Q: What does r²SCAN give for an O atom (bonded to 2 Ga and 1 Zn; 3.80 Å from the defect) at interstitial H (charge +1; as a hydroxyl; nearest metals Zn at 2.4 Å, In at 2.6 Å, In at 2.7 Å, In at 2.8 Å and In at 2.8 Å) in amorphous InGaZnO4 cooled from the melt at 3 K/ps (remark: not checked against measurements; a learned potential made the glass; without the cell's charged background, about 0.2 eV higher per unit of positive charge; with the core hole its sign may differ)?
A: The O 1s binding energy shift without final-state effects, relative to the O average in the defect-free film is 0.10 eV and the defect-induced initial-state shift in the O 1s binding energy of the same atom is 0.08 eV.

Q: What does r²SCAN give for an O atom (bonded to 1 In, 2 Ga and 1 Zn; 3.45 Å from the defect) at interstitial H (charge +1; as a hydroxyl; nearest metals Ga at 2.5 Å, Zn at 2.6 Å, Zn at 2.6 Å, Ga at 2.7 Å and In at 2.7 Å) in amorphous In-Ga-Zn oxide (In:Ga:Zn = 1:1:2) (remark: not checked against measurements; a learned potential made the glass; without the cell's charged background, about 0.2 eV higher per unit of positive charge; with the core hole its sign may differ)?
A: The O 1s binding energy shift without final-state effects, relative to the O average in the defect-free film is 0.35 eV and the defect-induced initial-state shift in the O 1s binding energy of the same atom is 0.02 eV.

Task: estimate the r²SCAN result for an O atom (bonded to 3 In and 1 Zn; 3.52 Å from the defect) at an O vacancy (charge +2; the missing O was bonded to 1 In and 2 Ga; nearest metals In at 2.0 Å, Ga at 2.6 Å, Ga at 2.7 Å, Zn at 3.1 Å and Zn at 3.3 Å) in amorphous 2:1:1 indium-gallium-zinc oxide (remark: not checked against measurements; a learned potential made the glass; without the cell's charged background, about 0.2 eV higher per unit of positive charge; with the core hole its sign may differ).
Answer: O 1s binding energy shift without final-state effects, relative to the O average in the defect-free film 0.31 eV and defect-induced initial-state shift in the O 1s binding energy of the same atom -0.20 eV

Q: What does r²SCAN give for an O atom (bonded to 1 In and 3 Zn; 3.68 Å from the defect) at an O vacancy (charge +2; the missing O was bonded to 1 Ga and 2 Zn; nearest metals Zn at 2.4 Å, Ga at 2.5 Å, Zn at 2.7 Å, Zn at 3.0 Å and Zn at 3.4 Å) in amorphous 5:1:3 indium-gallium-zinc oxide (remark: not checked against measurements; a learned potential made the glass; includes a lasting rearrangement of the glass; without the cell's charged background, about 0.2 eV higher per unit of positive charge; with the core hole its sign may differ)?
A: The O 1s binding energy shift without final-state effects, relative to the O average in the defect-free film is 0.02 eV and the defect-induced initial-state shift in the O 1s binding energy of the same atom is 0.19 eV.

Q: What does r²SCAN give for an O atom (bonded to 3 Ga; 2.86 Å from the defect) at an O vacancy (charge 0; the missing O was bonded to 2 Ga and 1 Zn; nearest metals Ga at 1.6 Å, Ga at 1.6 Å, Zn at 2.9 Å, Zn at 3.4 Å and Zn at 3.4 Å) in amorphous Ga-Zn-O with Ga:Zn = 1:2 (remark: not checked against measurements; a learned potential made the glass; includes a lasting rearrangement of the glass; with the core hole its sign may differ)?
A: The O 1s binding energy shift without final-state effects, relative to the O average in the defect-free film is 0.09 eV and the defect-induced initial-state shift in the O 1s binding energy of the same atom is -0.34 eV.

Q: What does r²SCAN give for an O atom (bonded to 2 In, 1 Ga and 1 Zn; 2.77 Å from the defect) at an O vacancy holding one H (charge -1; as H on metal; the missing O was bonded to 1 In, 1 Ga and 2 Zn; nearest metals Zn at 1.6 Å, In at 2.0 Å, In at 2.2 Å, Zn at 2.3 Å and Ga at 3.0 Å) in amorphous 4:2:3 indium-gallium-zinc oxide (remark: not checked against measurements; a learned potential made the glass; it may ionize in a larger cell; metals trap two of the electrons, and in HSE06 such forms are almost never as stable as charge +1; without the cell's charged background, about 0.2 eV higher per unit of positive charge; with the core hole its sign may differ)?
A: The O 1s binding energy shift without final-state effects, relative to the O average in the defect-free film is 0.22 eV and the defect-induced initial-state shift in the O 1s binding energy of the same atom is -0.25 eV.

Q: What does r²SCAN give for an O atom (bonded to 2 In, 1 Ga and 1 Zn; 3.49 Å from the defect) at an O vacancy holding two H (charge +2; as one H on metal and a hydroxyl; the missing O was bonded to 3 In and 1 Ga; nearest metals Ga at 1.8 Å, In at 2.3 Å, In at 2.5 Å, In at 2.5 Å and Ga at 3.6 Å) in amorphous 2:1:2 indium-gallium-zinc oxide (remark: not checked against measurements; a learned potential made the glass; without the cell's charged background, about 0.2 eV higher per unit of positive charge; with the core hole its sign may differ)?
A: The O 1s binding energy shift without final-state effects, relative to the O average in the defect-free film is 0.24 eV and the defect-induced initial-state shift in the O 1s binding energy of the same atom is 0.11 eV.

Q: What does r²SCAN give for an O atom (bonded to 2 In and 1 Ga; 3.85 Å from the defect) at interstitial H (charge -1; as a hydroxyl; nearest metals In at 2.4 Å, In at 2.5 Å, In at 2.6 Å, In at 2.9 Å and In at 3.1 Å) in amorphous 10:1:1 indium-gallium-zinc oxide (remark: not checked against measurements; a learned potential made the glass; it may ionize in a larger cell; metals trap two of the electrons, and in HSE06 such forms are almost never as stable as charge +1; without the cell's charged background, about 0.2 eV higher per unit of positive charge; with the core hole its sign may differ)?
A: The O 1s binding energy shift without final-state effects, relative to the O average in the defect-free film is 0.32 eV and the defect-induced initial-state shift in the O 1s binding energy of the same atom is -0.18 eV.

Q: What does r²SCAN give for an O atom (bonded to 2 Ga and 1 Zn; 3.87 Å from the defect) at interstitial H (charge -1; as a hydroxyl; nearest metals Zn at 2.5 Å, In at 2.7 Å, Ga at 2.8 Å, In at 2.8 Å and In at 3.0 Å) in amorphous 1:3:2 indium-gallium-zinc oxide (remark: not checked against measurements; a learned potential made the glass; metals trap two of the electrons, and in HSE06 such forms are almost never as stable as charge +1; includes a lasting rearrangement of the glass; without the cell's charged background, about 0.2 eV higher per unit of positive charge; with the core hole its sign may differ)?
A: The O 1s binding energy shift without final-state effects, relative to the O average in the defect-free film is 0.04 eV and the defect-induced initial-state shift in the O 1s binding energy of the same atom is 0.10 eV.

Task: estimate the r²SCAN result for an O atom (bonded to 2 In and 1 Zn; 3.31 Å from the defect) at interstitial H (charge -1; as a hydroxyl; nearest metals Zn at 2.5 Å, In at 2.7 Å, Zn at 2.7 Å, In at 3.0 Å and Ga at 3.1 Å) in amorphous In-Ga-Zn oxide (In:Ga:Zn = 2:2:1) (remark: not checked against measurements; a learned potential made the glass; metals trap two of the electrons, and in HSE06 such forms are almost never as stable as charge +1; without the cell's charged background, about 0.2 eV higher per unit of positive charge; with the core hole its sign may differ).
Answer: O 1s binding energy shift without final-state effects, relative to the O average in the defect-free film -0.32 eV and defect-induced initial-state shift in the O 1s binding energy of the same atom 0.33 eV

Task: estimate the r²SCAN result for an O atom (bonded to 4 In; 3.35 Å from the defect) (the higher in shift of 2 such) at an O vacancy holding one H (charge -1; as H on metal; the missing O was bonded to 3 In; nearest metals In at 1.9 Å, In at 2.0 Å, In at 2.4 Å, In at 2.7 Å and Zn at 4.0 Å) in amorphous In-Zn-O with In:Zn = 5:1 (remark: not checked against measurements; a learned potential made the glass; the structure isn't a minimum in HSE06; it may ionize in a larger cell; metals trap two of the electrons, and in HSE06 such forms are almost never as stable as charge +1; without the cell's charged background, about 0.2 eV higher per unit of positive charge; with the core hole its sign may differ).
Answer: O 1s binding energy shift without final-state effects, relative to the O average in the defect-free film 0.41 eV and defect-induced initial-state shift in the O 1s binding energy of the same atom -0.23 eV

Q: What does r²SCAN give for an O atom (bonded to 3 In and 1 Ga; to 2 In and 1 Ga without the defect; 3.19 Å from the defect) at an O vacancy (charge +2; the missing O was bonded to 1 In, 1 Ga and 1 Zn; nearest metals Zn at 2.4 Å, Ga at 2.7 Å, In at 2.8 Å, Zn at 3.2 Å and Zn at 3.3 Å) in amorphous 5:1:6 indium-gallium-zinc oxide (remark: not checked against measurements; a learned potential made the glass; without the cell's charged background, about 0.2 eV higher per unit of positive charge; with the core hole its sign may differ)?
A: The O 1s binding energy shift without final-state effects, relative to the O average in the defect-free film is 0.10 eV and the defect-induced initial-state shift in the O 1s binding energy of the same atom is 0.21 eV.

Q: What does r²SCAN give for an O atom (bonded to 2 In and 1 Ga; 2.48 Å from the defect) at an O vacancy holding one H (charge +1; as H on metal; the missing O was bonded to 2 In, 1 Ga and 1 Zn; nearest metals Ga at 2.0 Å, Zn at 2.2 Å, In at 2.4 Å, In at 2.6 Å and In at 2.8 Å) in amorphous 4:1:1 indium-gallium-zinc oxide (remark: not checked against measurements; a learned potential made the glass; without the cell's charged background, about 0.2 eV higher per unit of positive charge; with the core hole its sign may differ)?
A: The O 1s binding energy shift without final-state effects, relative to the O average in the defect-free film is 0.34 eV and the defect-induced initial-state shift in the O 1s binding energy of the same atom is 0.28 eV.

Q: What does r²SCAN give for an O atom (bonded to 1 In, 1 Ga and 1 Zn; 3.62 Å from the defect) at interstitial H (charge -1; as a hydroxyl; nearest metals Ga at 2.4 Å, Zn at 2.6 Å, In at 2.7 Å, In at 2.7 Å and Zn at 3.0 Å) in amorphous In-Ga-Zn oxide (In:Ga:Zn = 1:3:6) (remark: not checked against measurements; a learned potential made the glass; metals trap two of the electrons, and in HSE06 such forms are almost never as stable as charge +1; without the cell's charged background, about 0.2 eV higher per unit of positive charge; with the core hole its sign may differ)?
A: The O 1s binding energy shift without final-state effects, relative to the O average in the defect-free film is -0.17 eV and the defect-induced initial-state shift in the O 1s binding energy of the same atom is 0.07 eV.

Task: estimate the r²SCAN result for an O atom (bonded to 2 In and 2 Ga; to 1 In, 1 Ga and 1 Zn without the defect; 2.94 Å from the defect) at an O vacancy holding one H (charge -1; as H on metal; the missing O was bonded to 2 In, 1 Ga and 1 Zn; nearest metals In at 1.5 Å, In at 1.8 Å, In at 2.6 Å, In at 2.8 Å and Ga at 3.4 Å) in amorphous In-Ga-Zn oxide (In:Ga:Zn = 2:3:1) (remark: not checked against measurements; a learned potential made the glass; metals trap two of the electrons, and in HSE06 such forms are almost never as stable as charge +1; without the cell's charged background, about 0.2 eV higher per unit of positive charge; with the core hole its sign may differ).
Answer: O 1s binding energy shift without final-state effects, relative to the O average in the defect-free film -0.28 eV and defect-induced initial-state shift in the O 1s binding energy of the same atom 0.18 eV

Task: estimate the r²SCAN result for an O atom (bonded to 1 In and 3 Zn; 2.61 Å from the defect) at an O vacancy holding two H (charge +2; as one H on metal and a hydroxyl; the missing O was bonded to 1 In and 3 Zn; nearest metals Zn at 1.9 Å, Zn at 2.2 Å, In at 2.3 Å, Zn at 2.8 Å and Zn at 3.1 Å) in amorphous In-Zn-O with In:Zn = 1:5 (remark: not checked against measurements; a learned potential made the glass; without the cell's charged background, about 0.2 eV higher per unit of positive charge; with the core hole its sign may differ).
Answer: O 1s binding energy shift without final-state effects, relative to the O average in the defect-free film 0.02 eV and defect-induced initial-state shift in the O 1s binding energy of the same atom 0.04 eV

Task: estimate the r²SCAN result for an O atom (bonded to 2 Ga; 3.18 Å from the defect) at interstitial H (charge -1; as H on metal; nearest metals In at 1.8 Å, In at 2.2 Å, Ga at 2.9 Å, In at 3.0 Å and Zn at 3.7 Å) in amorphous 3:1:1 indium-gallium-zinc oxide (remark: not checked against measurements; a learned potential made the glass; usually not the lowest form at this charge; includes a lasting rearrangement of the glass; without the cell's charged background, about 0.2 eV higher per unit of positive charge; with the core hole its sign may differ).
Answer: O 1s binding energy shift without final-state effects, relative to the O average in the defect-free film -0.65 eV and defect-induced initial-state shift in the O 1s binding energy of the same atom -0.03 eV

Q: What does r²SCAN give for an O atom (bonded to 3 In; 1.68 Å from the defect) at an O vacancy holding two H (charge +2; as one H on metal and a hydroxyl; the missing O was bonded to 1 In and 2 Ga; nearest metals In at 1.8 Å, Ga at 1.8 Å, Ga at 2.7 Å, Ga at 2.9 Å and Ga at 3.5 Å) in amorphous In-Ga-O with In:Ga = 3:1 (remark: not checked against measurements; a learned potential made the glass; without the cell's charged background, about 0.2 eV higher per unit of positive charge; with the core hole its sign may differ)?
A: The O 1s binding energy shift without final-state effects, relative to the O average in the defect-free film is 0.17 eV and the defect-induced initial-state shift in the O 1s binding energy of the same atom is 0.57 eV.

Q: What does r²SCAN give for an O atom (bonded to 4 Ga; to 3 Ga without the defect; 2.70 Å from the defect) at an O vacancy (charge 0; the missing O was bonded to 3 Ga; nearest metals Ga at 1.2 Å, Ga at 1.9 Å, Ga at 2.5 Å, Ga at 3.3 Å and Ga at 3.4 Å) in non-crystalline Ga2O3 (remark: not checked against measurements; a learned potential made the glass; includes a lasting rearrangement of the glass; with the core hole its sign may differ)?
A: The O 1s binding energy shift without final-state effects, relative to the O average in the defect-free film is 0.10 eV and the defect-induced initial-state shift in the O 1s binding energy of the same atom is 0.19 eV.